First-principles data

ωB97M-V/SMD//B3LYP-D4 run on Si–O bond cleavage in Si(OSiH3)2(OH)-OSiH3 (a cluster model of SiO2) by H3PO4 together with H3O⁺ in aqueous solution, 3 extra explicit H2O, [preassociated etchant] = 1 M, associative mechanism (remark: this method missed its lab check) finished: electronic energy of the third transition state relative to the separated reactants (Si-O breaks) = -14.4 kJ/mol
DFT (r2SCAN) run on TiAl intermetallic [P4/mmm], L1₀ structure, [100] tensile loading, all other stress components relaxed (remark: run without spin, though a magnetic state lies lower at the highest stress) finished: stiffness of the softest long-wavelength acoustic wave (at 10% tensile strain) = 13.7 GPa, stiffness of the softest long-wavelength acoustic wave (at 12.5% tensile strain) = 12.7 GPa
r2SCAN+rVV10 run on a shorted capacitor of polar (Pca21) Hf0.5Zr0.5O2 (001) on Ti-ended TiN(111) and under Pd(111), 8 cation planes thick, ordered alloy, rock-salt TiN and fcc Pd strained to fit the film, abrupt single-domain model, polarization counted from cubic fluorite, polarized toward the top interface, at the interface that the polarization points toward (remark: not checked against measurements; the top electrode is strained by up to 5.4%; the film reconstructed here) finished: areal density of contacts from the film's O to the electrode's Pd = 7.6 per nm², shortest length of contacts from the film's O to the electrode's Pd = 2.34 Å, mean length of contacts from the film's O to the electrode's Pd = 2.36 Å, areal density of contacts from the film's Zr to the electrode's Pd = 15.1 per nm², shortest length of contacts from the film's Zr to the electrode's Pd = 2.74 Å, mean length of contacts from the film's Zr to the electrode's Pd = 3.03 Å
DFT-PBEsol run on Co [Fm-3m], copper impurity atom on the (111) facet, unreconstructed stepped (332) surface, 11.3 Å wide terraces, close-packed B steps with triangular microfacets, one first-layer Co at the terrace center replaced by Cu every 7.3 Å parallel to the step finished: magnetic moment of Cu = 0.1 μB
LAK ΔSCF on r2SCAN geometries run on a-InGaO (In:Ga = 1:5), nearest metal to an H on metal at an O vacancy holding one H (charge -1; with two electrons trapped on metals) (remark: not checked against measurements; a learned potential made the glass; without the cell's charged background, about 0.2 eV higher per unit of positive charge; some sites may ionize in a larger cell; some sites include a lasting rearrangement of the glass; most sites are probably less stable than at charge +1) finished: core-level Ga 2p binding-energy shift (relative to its element's mean in the defect-free film, mean over 22 sites where that is Ga) = -0.23 eV, core-level Ga 2p binding-energy shift (relative to its element's mean in the defect-free film, lowest of 22 sites where that is Ga) = -1.00 eV, core-level Ga 2p binding-energy shift (relative to its element's mean in the defect-free film, highest of 22 sites where that is Ga) = 0.56 eV, core-level Ga 2p binding-energy shift (relative to its element's mean in the defect-free film, mean over the 11 sites where it's bonded to 3 O and 1 H) = -0.25 eV, core-level Ga 2p binding-energy shift (relative to its element's mean in the defect-free film, mean over the 10 sites where it's bonded to 4 O and 1 H) = -0.15 eV
hybrid DFT (HSE06) run on monoclinic HfO2 [P21/c], Ca on Hf's site next to W on Hf's site, charge -2, spin 1, about C1 symmetry, nucleus: O with 2 Hf at 2.04 to 2.09 Å and 1 W at 2.07 Å, 2.07 Å from the atom with the most spin finished: isotropic ¹⁷O hyperfine coupling a = 2.59 MHz, axial ¹⁷O hyperfine coupling b (A∥ = a + 2b) = -2.62 MHz, quadrupole coupling eQVzz/h of ¹⁷O = -2.91 MHz, field-gradient asymmetry η = 0.45, net spin on the atom (in its Voronoi cell) = 0.078 electrons, net s spin on the atom (in its PAW sphere) = -0.001 electrons
DFT (r2SCAN) run on regular Si-Si bond with added OH near the interface of nitrided SiO2 on Si(001), depth in Si = 1.2 Å, relative to interface 1 (remark: one site in one model; one charge is only metastable; a lower structure may be missing; its rebonding leaves an atom further out short of a bond; the defect moves or rebonds away from this site; the same calculation in HSE06 missed its lab check) finished: transition level above valence band of Si (+1/0) = 1.01 eV
HSE06 on r2SCAN geometries run on amorphous InGaZnO_x (In/Ga/Zn molar ratio 1/2/1), O atom (bonded to 2 In and 2 Zn at 1.96 to 2.22 Å), non-defective cell, melt-quench realization 7 (remark: such values missed their lab check; a learned potential made the glass) finished: quadrupole coupling C_Q of ¹⁷O = -1.98 MHz